DFT results

H2InIBr4 (P1) by HSE06+D3(BJ) (remark: doubtful) -> direction-averaged hole mass mh (harmonic mean) 1.556 m_e
V2CdCl6 (C2/m) by HSE06+D3(BJ) (remark: not the ground state; doubtful) -> direction-averaged hole mass mh (harmonic mean) 5.871 m_e
Sr3CaS4 (Pm-3m) by rSCAN -> direction-averaged hole mass mh (harmonic mean) 0.543 m_e
Cs3KPb4O6 (R3) by LDA -> direction-averaged hole mass mh (harmonic mean) 0.324 m_e, E_mix (ref. K2Pb2O3 and Cs2Pb2O3, both I213) 11.27 meV/atom
AcInS2 (#11) by r²SCAN -> direction-averaged hole mass mh (harmonic mean) 0.858 m_e
Cd2STe (#156) by SCAN -> direction-averaged hole mass mh (harmonic mean) 0.219 m_e
K2BaSrI6 (C2/m) by r2SCAN+rVV10+SOC -> direction-averaged hole mass mh (harmonic mean) 0.939 m_e, E_mix (ref. KSrI3 and KBaI3, both Cmcm) 0.514 meV/atom
Sr2BiTaO6 (R-3) by r²SCAN -> direction-averaged hole mass mh (harmonic mean) 0.475 m_e, highest zone-center phonon frequency of the computed cell 768.8 cm⁻¹
Sr2Si2AsP3 (#5) by PBEsol -> direction-averaged hole mass mh (harmonic mean) 0.345 m_e, GH 25.24 GPa, Young's modulus (Voigt–Reuss–Hill average) 65.82 GPa, highest zone-center phonon frequency of the computed cell 483.5 cm⁻¹, E_mix (ref. SrSiAs2 and SrSiP2, both I-42d) 1.906 meV/atom, νH 0.304
BaCa2ZnO4 (#65) by HLE17 -> direction-averaged hole mass mh (harmonic mean) 1.040 m_e
Mg3BiI3 (#6) by PBEsol -> direction-averaged hole mass mh (harmonic mean) 0.289 m_e
Rb2BaSnI6 (#146) by r2SCAN+SOC (remark: doubtful) -> direction-averaged hole mass mh (harmonic mean) 1.201 m_e
MgCd2Zn2S5 (#44) by TM -> direction-averaged hole mass mh (harmonic mean) 0.503 m_e
CaHgBr2 (#166) by LDA (remark: doubtful) -> direction-averaged hole mass mh (harmonic mean) 1.878 m_e
CuAl3As2Se2 (P-4m2) by HLE17 -> direction-averaged hole mass mh (harmonic mean) 0.555 m_e
InAl4N5 (#119) by PBEsol (remark: doubtful) -> direction-averaged hole mass mh (harmonic mean) 0.725 m_e